When Hf₂NbO₆ (P3̄m1, No. 164) (+3% biaxial strain in the (0001) plane) is calculated with LAK (remark: doubtful: the average over energy may be far from the value at the Fermi level itself, and can even change the other way), the average DOS within approximately ±0.2 eV of the Fermi level is 0.728 states/eV per atom.